- NiB (Pnma): r²SCAN elastic constant (C11) 380 GPa, elastic constant (C12) 207 GPa, elastic constant (C13) 203 GPa, elastic constant (C22) 437 GPa, elastic constant (C23) 182 GPa, elastic constant (C33) 479 GPa
- YNbPd2Sn2 (Pmn21): r²SCAN formation energy -0.68 eV/atom
- FrAm(SeO4)2 (P-1): r²SCAN electrons per atom (filled shells, O 2p) 4.8, band centre from the valence band top (filled shells, O 2p) -3.96 eV
- KPu2I6 (P-31m): r²SCAN+U other spins edge below the valence band top 2.59 eV, other spins edge above the conduction band bottom 1.90 eV